{"formula": "amorphous HfO2 film with TiN(001) top and bottom electrodes and 5.2 × 10¹⁴ cm⁻² of extra oxygen", "case": "Hf atom (bonded to 7 O at 2.04 to 2.35 Å; 2.8 Å from the defect's centre; 3.5 Å into the amorphous HfO2 from the electrode's outer plane) at H on O's site (2.6 Å into the amorphous HfO2 from the electrode's outer plane) in a stack", "xc": "r²SCAN ΔSCF", "remark": "atoms' shifts narrowly missed their lab check; one small model of the interface; the stack has a lower, rebuilt form; atoms move off their sites; a final state screened by an electron from the metal, up to 1 eV under the poorly screened one; the oxide's binding energies are probably too high", "Hf 4f binding energy relative to gas-phase HfF4 (solid referenced to the Fermi level, gas to the vacuum level) [eV]": -8.28}
{"formula": "a-HfO2 and a-SiO2 between two TiN(001) electrodes (+1.7 O/nm²)", "case": "Hf atom (bonded to 6 O at 2.00 to 2.25 Å; bonded to the added O; 2.9 Å into the amorphous HfO2 from the electrode's outer plane) at interstitial O (2.0 Å into the amorphous HfO2 from the electrode's outer plane) in a stack", "xc": "r²SCAN ΔSCF", "remark": "atoms' shifts narrowly missed their lab check; one small model of the interface; includes a wider rearrangement of the stack; atoms move off their sites; a final state screened by an electron from the metal, up to 1 eV under the poorly screened one; the oxide's binding energies are probably too high", "Hf 4f binding energy relative to gas-phase HfF4 (solid referenced to the Fermi level, gas to the vacuum level) [eV]": -8.30}
{"formula": "amorphous HfO2 film with TaN(001) top and bottom electrodes and 4.8 × 10¹⁴ cm⁻² of extra oxygen", "case": "Hf atom (bonded to 7 O at 2.02 to 2.49 Å; 2.4 Å from the defect's centre; 3.0 Å into the amorphous HfO2 from the electrode's outer plane) at an O vacancy (2.0 Å into the amorphous HfO2 from the electrode's outer plane) in a stack", "xc": "r²SCAN ΔSCF", "remark": "atoms' shifts narrowly missed their lab check; one small model of the interface; the stack has a lower, rebuilt form; includes a wider rearrangement of the stack; atoms move off their sites; a lower structure may be missing; a final state screened by an electron from the metal, up to 1 eV under the poorly screened one; the oxide's binding energies are probably too high", "Hf 4f binding energy relative to gas-phase HfF4 (solid referenced to the Fermi level, gas to the vacuum level) [eV]": -8.19}
{"formula": "HfO2 (amorphous) between the (111) faces of two platinum electrodes", "case": "Hf atom (bonded to 7 O at 2.06 to 2.27 Å; 5.5 Å into the amorphous HfO2 from the electrode's outer plane) in a stack", "xc": "LAK ΔSCF on r²SCAN geometries", "remark": "atoms' shifts narrowly missed their lab check; one small model of the interface; the stack has a lower, rebuilt form; the oxide's binding energies are probably too high", "Hf 4f binding energy relative to gas-phase HfF4 (solid referenced to the Fermi level, gas to the vacuum level) [eV]": -9.34}
{"formula": "metal-insulator-metal stack (monoclinic HfO2(010), W(110) electrodes, O excess of 5.6 atoms/nm²)", "case": "Hf atom (bonded to 7 O at 2.02 to 2.22 Å; 3.3 Å into the monoclinic HfO2(010) from the electrode's outer plane) in a stack", "xc": "LAK ΔSCF on r²SCAN geometries", "remark": "atoms' shifts narrowly missed their lab check; one small model of the interface; the oxide's binding energies are probably too high", "Hf 4f binding energy relative to gas-phase HfF4 (solid referenced to the Fermi level, gas to the vacuum level) [eV]": -8.65}
{"formula": "o-phase Hf0.5Zr0.5O2 MIM stack (TiN(111) electrodes, O excess of 5.6 atoms nm⁻²)", "case": "Hf atom (bonded to 7 O at 2.05 to 2.82 Å; 3.0 Å into the orthorhombic Hf0.5Zr0.5O2 from the electrode's outer plane that the polarization points towards) in a stack", "xc": "LAK ΔSCF on r²SCAN geometries", "remark": "atoms' shifts narrowly missed their lab check; one small model of the interface; the oxide has a head-to-head domain wall; a final state screened by an electron from the metal, up to 1 eV under the poorly screened one; the oxide's binding energies are probably too high", "Hf 4f binding energy relative to gas-phase HfF4 (solid referenced to the Fermi level, gas to the vacuum level) [eV]": -8.26}
{"formula": "Ti3AlC–monoclinic HfO2–Ti3AlC junction with all three layers (001)-oriented", "case": "Hf atom (bonded to 4 O at 1.98 to 2.29 Å, 1 Al at 2.91 Å and 1 Ti at 3.27 Å; 2.6 Å into the monoclinic HfO2(001) from the electrode's outer plane) in a stack", "xc": "PBEsol ΔSCF on r²SCAN geometries", "remark": "atoms' shifts narrowly missed their lab check; one small model of the interface; the stack's own moments are left out; a final state screened by an electron from the metal, up to 1 eV under the poorly screened one; the oxide's binding energies are probably too high", "Hf 4f binding energy relative to gas-phase HfF4 (solid referenced to the Fermi level, gas to the vacuum level) [eV]": -8.84}